Calculated properties

At the r2SCAN+rVV10 level, a surface Cu atom (bonded to 9 Cu, and to Br of the adsorbate; level with the adsorbate-free surface's top heavy atom; one of 6 alike) beside reacted Br2 (split into 2 × Br (on Cu)) on clean Cu(111) (θ = 1.14 nm⁻²) (remark: other products may be lower) shows a min. Cu-Cu bond distance of 2.49 Å, a d<sub>max</sub>(Cu–Cu) of 2.59 Å and a surface–adsorbate Cu–Br bond length of 2.49 Å.